DFT results

CuAl3P2Se2 (P-4m2) by r2SCAN → directionally averaged hole effective mass (harmonic mean) 0.669 mₑ